{"compound": "CoPtSi", "space_group": "#216", "system": "neutral silicon-on-platinum antisite defect, pure-element reservoirs, 24-atom supercell", "method": "HSE06", "remark": "doubtful: it includes the strain energy of another functional's geometry", "defect formation energy [eV]": 1.6}
{"compound": "Y3In3ZrTe8", "space_group": "#166", "system": "neutral indium-on-yttrium antisite defect, pure-element reservoirs, 30-atom supercell", "method": "PBEsol", "defect formation energy [eV]": 3.2}
{"compound": "Au3In4Sn2", "space_group": "I-4m2", "system": "neutral C interstitial, 45-atom cell, from the pure elements", "method": "PET-MAD-S 1.6 (machine-learned potential)", "defect formation energy [eV]": 3.5}
{"compound": "Si5C3", "space_group": "I-42m", "system": "neutral Si vacancy (3-fold site), 40-atom cell, C-rich", "method": "r2SCAN", "remark": "doubtful: a label or description may not fit the structure that was computed", "defect formation energy [eV]": 2.7}